{"formula": "Zn₂HgO₃(010) surface", "sg": "Fdd2, No. 43", "case": "10.2 Å slab", "xc": "optB88-vdW", "remark": "doubtful: it includes the strain energy of another functional's geometry", "specific surface energy [J/m²]": 1.18}